DFT results

When Ga2 Mn1 Rh4 Zn1 (P4/mmm, tetragonal) is calculated with r2SCAN meta-GGA, the formation enthalpy is -0.7 eV/atom.
We ran r2SCAN meta-GGA on MgHfRhCu (F-43m) and found that its wavelength of the reflectance dip is 520 nm and its reflectivity at the dip is 34 %.
We ran r2SCAN meta-GGA on Al2 Fe1 Rh1 (P4/mmm, tetragonal) and found that its PDOS(E_F) of iron 3d orbitals per eV per atom of Fe is 0.33, its PDOS(E_F) of rhodium 4d orbitals per eV per atom of Rh is 0.17 and its PDOS(E_F) of aluminum 3p orbitals per eV per atom of Al is 0.075.
When Ba1 Fe1 O8 P2 (C2/m, monoclinic) is calculated with r2SCAN+U, the PDOS(E_F) of barium 5d orbitals per eV per atom of Ba is 0.026, the PDOS(E_F) of iron 3d orbitals per eV per atom of Fe is 0.32, the PDOS(E_F) of phosphorus 3p orbitals per eV per atom of P is 0.005 and the PDOS(E_F) of oxygen 2p orbitals per eV per atom of O is 0.31.
We ran r2SCAN+rVV10 on As2 Ba3 Bi2 Pd4 (P-3m1, trigonal) and found that its DOS at the Fermi level (SOC included) is 0.51 per eV per atom.
When Ir1 Ni2 S4 (Imma, orthorhombic) is calculated with HSE06 hybrid DFT, the computed band gap is 0.0 eV.
We ran r2SCAN shifted to the HSE06 gap on KCN4HO5 (Cc) and found that its optical absorption edge at 1 μm⁻¹ (direct transitions only) is 4.54 eV, its computed E_onset − E_g is 0.03 eV, its optical absorption edge at 10 μm⁻¹ (direct transitions only) is 4.58 eV, its α_dir(589 nm) is 0.00 per μm and its theoretical maximum power conversion efficiency of a 0.5 μm thick solar cell from direct absorption is 0.0 %.
We ran r2SCAN+rVV10 on PtSn2Bi2Se2 (C2/m) and found that its ε′(633 nm) is 6.8 and its absorptive part ε_2 of the complex permittivity for 633 nm light is 23.
We ran r2SCAN meta-GGA on C1 Zr2 (P-3m1, trigonal) and found that its PDOS(E_F) of zirconium 4d orbitals per eV per atom of Zr is 0.63 and its PDOS(E_F) of carbon 2p orbitals per eV per atom of C is 0.079.
We ran r2SCAN meta-GGA on La1 Sc3 Zn2 (P4/mmm, tetragonal) and found that its zinc 3d occupation number per atom is 9.9 and its DOS-weighted average of E − E_F over occupied Zn 3d states is -7.19 eV.
We ran r2SCAN meta-GGA on La3Fe2 (C2/m) and found that its formation enthalpy is 0.2 eV/atom.
We ran r2SCAN meta-GGA on Ag1 Mg1 Sc1 (P-62m, hexagonal) and found that its interband ε_2 at 3 eV is 7.1 and its interband ε_2 at 5 eV is 9.0.
When TlMn3S6 (P-3m1) is calculated with HSE06 hybrid DFT, the computed band gap is 0.0 eV.
We ran r2SCAN meta-GGA on Ag1 Au1 Ba6 Rh1 (P-31c, trigonal) and found that its DOS at the Fermi level (SOC included) is 0.63 per eV per atom.
We ran r2SCAN meta-GGA on B2 C1 Co2 Pr1 (I4/mmm, tetragonal) (remark: 4f moments left out) and found that its logarithmic volume derivative of the magnetic moment is 2.34 and its bulk modulus under hydrostatic loading is 170 GPa.
When Rh4PtB2 (Ima2) is calculated with r2SCAN meta-GGA, the CIE 1976 lightness is 83, the a* is 1, the yellowness (b*) is 5 and the chroma C* is 5.